Computed values

orthorhombic La2Ru (Pnma, No. 62) by r²SCAN, harmonic => softest optical mode frequency at the Γ point (r2SCAN, negative for an unstable mode) 53 cm⁻¹, highest Γ-point phonon frequency without LO-TO splitting (r2SCAN) 167 cm⁻¹, ω_min at cell-doubling q-points (r2SCAN, negative if imaginary) 28 cm⁻¹, most negative vibrational frequency with the r2SCAN meta-GGA (0 if all frequencies are real) 0 cm⁻¹, highest lattice vibrational frequency from the r2SCAN meta-GGA 167 cm⁻¹, average phonon frequency ⟨ω⟩ calculated with r2SCAN 90 cm⁻¹
tetragonal MnGa3 (P4_2/mnm, No. 136) by r²SCAN, harmonic => softest optical mode frequency at the Γ point (r2SCAN, negative for an unstable mode) 48 cm⁻¹, highest Γ-point phonon frequency without LO-TO splitting (r2SCAN) 329 cm⁻¹, ω_min at cell-doubling q-points (r2SCAN, negative if imaginary) 49 cm⁻¹, most negative vibrational frequency with the r2SCAN meta-GGA (0 if all frequencies are real) 0 cm⁻¹, highest lattice vibrational frequency from the r2SCAN meta-GGA 339 cm⁻¹, average phonon frequency ⟨ω⟩ calculated with r2SCAN 165 cm⁻¹